First-principles data

compound & system & functional & remark & C 1s chemical shift relative to the same atom in the absence of the defect [eV] \\
\hline
SiO$_2$ on the polar planes of SiC (4H polytype, model 2) & C atom (bonded to 1 C at 1.69 Å and 3 Si at 1.90 to 1.91 Å; 0.0 Å from the defect's centre; at the interface at the Si face (0001) of 4H-SiC) at a C dangling bond (backed by three Si, a C adatom over a second-layer C) (charge +1; at the interface at the Si face (0001) of 4H-SiC) in a stack & HSE06 ΔSCF & atoms' shifts narrowly missed their lab check; one small model of the interface & 1.83 \\